Calculated properties

crystal	system	method	remark	result
Ru(tmm)(CO)3 adsorbed on Al-terminated RuAl(100) precovered with 14.9 Al per nm²	1.61 nm² cell, tmm: trimethylenemethane	rev-vdW-DF2	this method missed its lab check on clean surfaces; the surface itself rearranges; an adsorbed state may be short-lived; the layer is metastable	energy of adsorption (negative = exothermic) -1.67 eV
(benzene)(1,3-cyclohexadiene)ruthenium adsorbed on amorphous Si3N4 with 4.3 NH2 and 4.3 NH per nm²	non-dissociative adsorption, θ = 0.86 nm⁻²	RPBE-D3//r²SCAN+rVV10	not checked against measurements; one small patch, and a learned potential made the glass; the surface is metastable, as it has a lower form	adsorption energy, defined as E(adsorbate/surface) − E(surface) − E(free adsorbate) -0.92 eV
CH2NCCH adsorbed on Ru(10-11)	-	rev-vdW-DF2	this method missed its lab check	energy of adsorption (negative = exothermic) -4.61 eV; energy of formation from CH<sub>4</sub>(g), NH<sub>3</sub>(g) and H<sub>2</sub>(g) 2.64 eV
Br/Ge(100)-p(2×2) (bare surface, buckled dimers)	areal density of adsorbates: 0.78 nm⁻²	ωB97M-V//r²SCAN+rVV10	the same calculation in r2SCAN+rVV10 missed its lab check	adsorption energy, defined as E(adsorbate/surface) − E(surface) − E(free adsorbate) -2.84 eV; binding energy relative to ½ Br<sub>2</sub> (negative = more stable than ½ Br<sub>2</sub>) -1.82 eV
SiCl4 adsorbed on InP(100)-(2×2), ending in P dimers with one H each	coverage 0.72 per nm², intact	RPBE-D3//r²SCAN+rVV10	not checked against measurements; at best metastable, as a reacted form is lower in r2SCAN+rVV10	adsorption energy, defined as E(adsorbate/surface) − E(surface) − E(free adsorbate) -0.47 eV
Si(OEt)4 adsorbed on hydroxylated hexagonal La2O3(0001), with 10.0 OH per nm²	non-dissociative adsorption, θ = 0.83 nm⁻²	ωB97M-V//r²SCAN+rVV10	not checked against measurements; one of several forms of this termination; the surface is metastable, as it has a lower form	adsorption energy, defined as E(adsorbate/surface) − E(surface) − E(free adsorbate) -1.66 eV
MoCl5 adsorbed on Mo(110) precovered with 3.6 CH3 per nm²	1.12 nm² cell	rev-vdW-DF2	this method missed its lab check on clean surfaces; a bond is so stretched that an adsorbate may be little more than its pieces; an adsorbed state may be short-lived; it may split as it lands	energy of adsorption (negative = exothermic) -6.24 eV; adsorption energy difference from the bare surface (positive if weaker) 0.09 eV
O<sub>2</sub> on Si-terminated NiSi<sub>2</sub>(111)	-	r²SCAN+rVV10//rev-vdW-DF2	the same calculation in rev-vdW-DF2 missed its lab check; some starts fell apart, so it may be short-lived	energy of adsorption (negative = exothermic) -1.82 eV; E<sub>f</sub> (vs. H<sub>2</sub>O(g), H<sub>2</sub>(g)) 3.14 eV
SiF2 adsorbed on bare α-Al2O3(0001)	coverage 0.73 per nm², intact	HSE06-D3//r²SCAN+rVV10	not checked against measurements; partly dissociated, with a bond stretched by over 18%; at best metastable, as a reacted form is lower in r2SCAN+rVV10	adsorption energy, defined as E(adsorbate/surface) − E(surface) − E(free adsorbate) -2.00 eV
Hf(NMe2)4 adsorbed on bare monoclinic HfO2(-111)	non-dissociative adsorption, θ = 0.76 nm⁻²	ωB97M-V//r²SCAN+rVV10	not checked against measurements	adsorption energy, defined as E(adsorbate/surface) − E(surface) − E(free adsorbate) -4.24 eV
SiMe3(NMe2) adsorbed on dried amorphous SiO2, with strained, exposed Si and 1.4 free OH per nm²	coverage 0.69 per nm², intact	r²SCAN+rVV10	this method missed its lab check; one small patch, and a learned potential made the glass; the surface is metastable, as it has a lower form	adsorption energy, defined as E(adsorbate/surface) − E(surface) − E(free adsorbate) -1.85 eV
NMe3 adsorbed on bare Cu(111)	coverage 1.14 per nm², intact	vdW-DF2	the same calculation in r2SCAN+rVV10 missed its lab check	adsorption energy, defined as E(adsorbate/surface) − E(surface) − E(free adsorbate) -0.62 eV
Si(nPr)(OMe)3 adsorbed on bare α-MoO3(010)	coverage 0.77 per nm², intact	RPBE-D3//r²SCAN+rVV10	not checked against measurements; at best metastable, as a reacted form is lower in r2SCAN+rVV10	adsorption energy, defined as E(adsorbate/surface) − E(surface) − E(free adsorbate) -0.50 eV
Cl(ads) on tetragonal MoSi<sub>2</sub>(112) with Si termination and 19.4 Mo(ads) per nm² already present	supercell area of 1.24 nm²	RPBE//rev-vdW-DF2	the same calculation in rev-vdW-DF2 missed its lab check on clean surfaces; the surface itself rearranges; the layer rearranges into a lower form than its reference	energy of adsorption (negative = exothermic) -4.62 eV; adsorption energy difference from the bare surface (positive if weaker) -1.16 eV
iPrOH adsorbed on bare W(110)	non-dissociative adsorption, θ = 0.88 nm⁻²	vdW-DF2	the same calculation in r2SCAN+rVV10 missed its lab check	adsorption energy, defined as E(adsorbate/surface) − E(surface) − E(free adsorbate) -0.81 eV
NH adsorbed on Ir(111), with a quarter layer of O in fcc hollows (2×2)	coverage 0.98 per nm², intact	vdW-DF2	not checked against measurements	adsorption energy, defined as E(adsorbate/surface) − E(surface) − E(free adsorbate) -3.55 eV